Simulation summary

crystal & space group & case & theory & remark & result & experimental value \\
\hline
trigonal silver aluminum disulfide & P3m1 & Nb$_{Ag}$ defect, 1 in 9 & DD-r2SCANH & - & calculated width of the largest electronic gap close to E$_F$ 0.742 eV; calculated HOMO-LUMO gap 0.000 eV; total spin moment per cell 4 μ_B; largest local magnetic moment (spin contribution) 1.985 μ_B & undoped AgAlS2 (chalcopyrite, I-42d): band gap = 3.13 eV \\
Ba8Rh3Ag & R-3m & - & DFT-r2SCAN & - & lattice parameter a 9.228 Å; unit cell dimension c 21.81 Å & - \\
Mg3Ir2CuIn3 & P-62m & - & DFT-PBEsol & - & Hill shear modulus 44.66 GPa; modulus of elasticity (Hill average) 117.2 GPa; second-order elastic constant C$_{11}$ 183.1 GPa; second-order elastic constant C$_{12}$ 82.78 GPa; second-order elastic constant C$_{13}$ 73.99 GPa; second-order elastic constant C$_{33}$ 125.5 GPa & - \\
NiCaPN & - & (100) thin film, about 7 Å thick (on the ordered crystal's own axes) & DFT-PBEsol & - & density of states N(E) averaged over approximately E$_F$ ± 0.2 eV 0.435 states/eV per atom & - \\
(010)-oriented orthorhombic Zn$_2$CdTe$_3$ surface & Imm2 & 6.6 Å film & vdW-DF2 & doubtful: it includes the strain energy of another functional's geometry & surface energy σ 0.3 J/m2 & - \\
Na3Sr3Sb2Bi & - & (10-10) film, about 14 Å thick (on the ordered crystal's own axes), with Eu for the outermost Sr & DFT-PBEsol & - & nearest-neighbor distance averaged over all atoms 3.175 Å; thickness d from the bottommost to the topmost atom 12.59 Å; distance from a substituent to the closest unsubstituted atom of the slab 3.092 Å & - \\
tetragonal Al$_2$Ga$_2$La & I4/mmm & Lu$_{La}$ defect, 1 in 9 & DFT-HSE06 & doubtful: it includes the strain energy of another functional's geometry & energy of substitution 1.3 eV & - \\
orthorhombic IrTiSi & Pnma & - & TASK & - & density of states N(E) averaged over approximately E$_F$ ± 0.4 eV 0.580 states/eV per atom & - \\
Mn2CoSb & F-43m & (110) surface, 8.3 Å film & DFT-PBEsol & doubtful & E$_{vac}$ − E$_F$ 4.4 eV & - \\
(11$\bar{2}$0)-oriented trigonal RhMgRbCl$_6$ surface & P312 & 12.5 Å film & DFT-r2SCAN & - & surface energy σ 0.4 J/m2 & - \\
(100)-oriented tetragonal FeZr$_2$Si$_2$ surface & P4/mbm & 9.2 Å film & DFT (LDA) & - & density of states N(E) averaged over approximately E$_F$ ± 0.2 eV 0.734 states/eV per atom & - \\
orthorhombic SnCdCu$_2$S$_2$Se$_2$ & Fmm2 & P$_{Se}$ defect, 1 in 8 & DFT-r2SCAN & - & lattice parameter a 7.995 Å; unit cell dimension b 8.067 Å; unit cell dimension c 11.22 Å; average nearest-neighbor distance at the 4-coordinate dopant site 2.358 Å; relative change in volume per atom -0.855 % & - \\
(110)-oriented tetragonal ZrScN$_2$ surface & P4/mmm & 4.5 Å film & DFT-r2SCAN & - & surface energy σ 1.6 J/m2 & - \\
orthorhombic BiAuCs$_2$ & Cmcm & Te$_{Bi}$ defect, 1 in 8 & DFT-PBEsol & doubtful & total spin moment per cell 0.242 μ_B; largest local magnetic moment (spin contribution) 0.016 μ_B & - \\
(100)-oriented tetragonal Zn$_2$Rh$_2$Mg surface & P4/mbm & 10.3 Å film & r2SCAN+SOC & - & density of states N(E) averaged over approximately E$_F$ ± 0.2 eV 0.411 states/eV per atom & - \\
yttrium orthoaluminate perovskite & - & As$_{Al}$ defect, 1 in 8 & DFT-HSE06 & - & lattice parameter a 5.416 Å; unit cell dimension b 7.433 Å; unit cell dimension c 5.203 Å; average nearest-neighbor distance at the 6-coordinate dopant site 2.077 Å; relative change in volume per atom 3.401 % & - \\
FePt3 & P4/mmm & Sb substituting for Fe, 1 in 8 & DFT-PBEsol & - & energy of substitution 0.2 eV & - \\
tetragonal BiSn$_4$La$_3$ & I4/mcm & - & DFT-HSE06 & - & density of states N(E) averaged over approximately E$_F$ ± 0.4 eV 0.461 states/eV per atom & - \\
AuPdLaCa & - & (110) thin film, about 10 Å thick, with Cu for the outermost Au & DFT-HSE06 & - & calculated bandgap energy 0.0 eV & - \\
tetragonal Ga$_6$Zn$_2$Ba & P4/mmm & neutral H$_{i}$ defect, 36-atom cell, from the pure elements & PET-OMat-S (machine-learned potential) & - & defect formation energy 0.6 eV & - \\
trigonal PdZrTe$_4$ & P$\bar{3}$m1 & neutral Te$_{i}$ defect, 24-atom cell & DFT (LDA) & - & density of states N(E) averaged over approximately E$_F$ ± 0.4 eV 0.499 states/eV per atom & - \\
monoclinic GaEu & C2/m & - & PET-OMat-S (machine-learned potential) & without LO-TO splitting & ω$_{max}$(Γ) 156 cm^-1 & - \\
rhombohedral Os$_4$SiGe$_3$ & R3 & - & DFT-r2SCAN & - & conduction-band effective mass 1.84 m_0 & - \\
monoclinic AlNbO4 & C2/m & Zr substituting for Al, 1 in 6 & PBEsol+DMFT & - & largest long-lived d-shell local moment in the paramagnetic state 0.724 μ_B; highest instantaneous on-site magnetic moment of the d electrons 1.504 μ_B & - \\
tetragonal Pt$_2$LaMg$_2$ & P4/mmm & neutral V$_{Mg}$ defect, 30-atom cell & DFT-HSE06 & - & density of states N(E) averaged over approximately E$_F$ ± 0.4 eV 0.416 states/eV per atom & - \\
rhombohedral Ta$_3$Ti$_5$C$_4$ & R3m & neutral V$_{C}$ defect (next to 2 Ta and 4 Ti), 24-atom cell, from the pure elements & DFT-HSE06 & doubtful: it includes the strain energy of another functional's geometry & defect formation energy 3.0 eV & - \\
HgZn3Te4 & Pmm2 & neutral F interstitial, 32-atom cell, from the pure elements & DFT-PBEsol & - & defect formation energy -1.9 eV & - \\
(010)-oriented monoclinic OsCs$_2$O$_2$F$_4$ surface & C2/m & 12.6 Å film & vdW-DF-cx & - & calculated bandgap energy 0.8 eV & - \\
trigonal Al$_3$AgSc$_3$Ge$_2$ & P31m & - & DFT-PBEsol & - & density of states N(E) averaged over approximately E$_F$ ± 0.4 eV 0.502 states/eV per atom & - \\
Hf5S4Se6 & P-1 & Cl substituting for S (site 2 of 2), 1 in 8 & r2SCAN+D3(BJ) & - & lattice parameter a 3.684 Å; unit cell dimension b 7.157 Å; unit cell dimension c 14.11 Å; average nearest-neighbor distance at the 3-coordinate dopant site 2.676 Å; relative change in volume per atom -0.193 % & - \\
(100)-oriented tetragonal FeMnBaP$_2$ surface & I$\bar{4}$m2 & 5.7 Å film & DFT-PBEsol & - & density of states N(E) averaged over approximately E$_F$ ± 0.2 eV 0.496 states/eV per atom; spin polarisation in the vicinity of the Fermi level -17.20 %; largest local magnetic moment (spin contribution) 2.926 μ_B & - \\
Hf3RhAu2Al3 & P-62m & (10-10) surface, 17.3 Å film & DFT-HSE06 & - & E$_{vac}$ − E$_F$ 3.7 eV & - \\